[DD-PBE0 on HSE06 geometries] quartz (SiO₂) (P3₂21, trigonal), N at the O position adjacent to C at the O position, charge 0, spin 1/2, about C1 symmetry, nucleus: O with 2 Si at 1.61 to 1.62 Å, 2.81 Å from the atom with the most spin: isotropic ¹⁷O hyperfine coupling a = -23.6 MHz, axial ¹⁷O hyperfine coupling b (A∥ = a + 2b) = -2.43 MHz, quadrupole coupling eQVzz/h of ¹⁷O = -5.59 MHz, net spin on the atom (in its Voronoi cell) = 0.019 electrons
[r2SCAN on HSE06 geometries] monoclinic HfO₂ (P2₁/c, monoclinic), Fe interstitial, charge 0, spin 1, about C1 symmetry, nucleus: O with 4 Hf at 2.16 to 2.32 Å and 1 Fe at 2.41 Å, 2.41 Å from the atom with the most spin (remark: in a test radical the isotropic part was over 25% off the all-electron value): isotropic ¹⁷O hyperfine coupling a = -17.8 MHz, axial ¹⁷O hyperfine coupling b (A∥ = a + 2b) = -3.66 MHz